Computed values

PBEsol+DMFT predicts that Mn2Rh5Cu (space group I4/mmm) (at p = 16 GPa) (remark: not the ground state) has a calculated bandgap energy of 0.00 eV. SCAN gives RuSe4 (space group C2/m) (remark: doubtful: it includes the strain energy of another functional's geometry) a formation energy per atom of -0.16 eV atom⁻¹.